First-principles data

formula; system; theory; remark; BE(C 1s) relative to E_vac of the surface prior to adsorption (single-line experimental calibration) [eV]
hydroxylated monoclinic HfO2(-111), with 2.3 terminal OH and 2.3 bridging OH per nm²; "C atom (in C10H24MoN3; bonded to 3 H and N; one of 2 alike) of the adsorbed product of the step O-H* + Mo(NtBu)2(NMe2)2 → O-Mo(NtBu)2(NMe2)* + HNMe2, coverage 0.76 per nm²"; r2SCAN ΔSCF on r2SCAN+rVV10 geometries; "its lab check passed, but had no case like this; the product may have lower forms"; 289.99